[r2SCAN] ScGe2 (scandium digermanide) (space group Cmmm): magnetization M = 0.0 Bohr magnetons per atom